CsNaH2 (cesium sodium hydride) (R-3m, #166) by LDA (remark: doubtful: it includes the strain energy of another functional's geometry) -> E_f -0.22 eV/atom
pyrochlore Lu2Hf2O7 (Fd-3m, #227) by PBE -> E_f -3.57 eV/atom
BaZrTe3 (barium zirconium telluride) (P6_3/mmc, #194) by r2SCAN (remark: doubtful: it includes the strain energy of another functional's geometry) -> E_f -1.39 eV/atom
Ni3Ag3Sn2 (R3m) by PBE -> E_f 0.08 eV/atom